Computed values

La4Rh3Pd [Pmm2] was studied in r2SCAN, where its calculated band gap equals 0.0 eV.
Within r2SCAN, rhombohedral Ca2Ir3Al [R-3m] is found to have a calculated band gap of 0.0 eV.
Within HSE06, monoclinic ordered Cd0.5Zn0.5O [Cm] is found to have a calculated band gap of 1.3 eV.
Within HSE06, orthorhombic CuPdRhSe4 [Imma] is found to have a calculated band gap of 0.0 eV.
Within r2SCAN, Ca6Au5P [Immm] is found to have a calculated band gap of 0.0 eV.
Within r2SCAN, cubic ScMgRhIr [F-43m] is found to have a calculated band gap of 0.0 eV.
tetragonal Cs2BaCu2F7 [I4/mmm] was studied in HSE06, where its calculated band gap equals 0.6 eV.
orthorhombic Na2NpCl5 [Cmcm] was studied in HSE06, where its calculated band gap equals 3.8 eV.
hexagonal SrCaSn [P6_3/mmc] was studied in HSE06, where its calculated band gap equals 0.0 eV.
quadruple perovskite NaMn7O12 [Im-3] was studied in r2SCAN+U, where its calculated band gap equals 0.0 eV.
Within HSE06, monoclinic Zn3TeSe2 [Cc] is found to have a calculated band gap of 2.3 eV.
Within r2SCAN, monoclinic MgZr3Ti [C2/m] is found to have a calculated band gap of 0.0 eV.
tetragonal Cs2RbMg2Br7 [I4/mmm] was studied in HSE06, where its calculated band gap equals 4.5 eV.
Within HSE06, trigonal NiVTe [P-3m1] is found to have a calculated band gap of 0.2 eV.
Within r2SCAN, orthorhombic Ca2Ag2In [Immm] is found to have a calculated band gap of 0.0 eV.
Within r2SCAN, tetragonal Nb4Pt5Sn5 [I-4] is found to have a calculated band gap of 0.9 eV.
Within HSE06, orthorhombic In2Te [Cmcm] is found to have a calculated band gap of 0.0 eV.
Within r2SCAN+U, monoclinic Li3Ni3O3F5 [Cm] is found to have a calculated band gap of 0.4 eV.
Within r2SCAN+rVV10, monoclinic Rb2NaBiCl6 [P2_1/c] is found to have a calculated band gap of 4.3 eV.
AgBi4F13 [I-4] was studied in GW (G0W0@r2SCAN), where its calculated band gap equals 7.0 eV.
rhombohedral Ca2BiSbO6 [R3] was studied in r2SCAN, where its calculated band gap equals 3.0 eV.
Within HSE06, tetragonal Y2MnIr4P3 [P-4m2] is found to have a calculated band gap of 0.0 eV.
Within r2SCAN+U, monoclinic NbVO4 [P2_1/c] is found to have a calculated band gap of 1.2 eV.
Within HSE06, Yb2Cu3(TeO3)4Cl4 [P-1] is found to have a calculated band gap of 3.4 eV.
orthorhombic Cu2InVS4 [Ama2] was studied in r2SCAN, where its calculated band gap equals 1.3 eV.
orthorhombic Sr2NbO3N [Cmcm] was studied in HSE06, where its calculated band gap equals 1.5 eV.
hexagonal YScRh [P-62m] was studied in r2SCAN, where its calculated band gap equals 0.0 eV.
Within HSE06, NiP4O11 [P21/c] is found to have a calculated band gap of 6.0 eV.
Within r2SCAN, cubic Rb2TlRhF6 [Fm-3m] is found to have a calculated band gap of 2.6 eV.
Within r2SCAN, trigonal Zr2Ni6Al [P-3m1] is found to have a calculated band gap of 0.0 eV.
Within HSE06, monoclinic RbKNaBP2 [C2/m] is found to have a calculated band gap of 2.6 eV.
Within r2SCAN, monoclinic CsAu(SO4)2 [P2_1/c] is found to have a calculated band gap of 2.2 eV.